Computed values

crystal	symmetry	case	functional	theoretical band gap [eV]
Ga$_3$As$_2$P	P3m1, No. 156	constrained to the In$_3$As$_2$P lattice	HSE06	0.00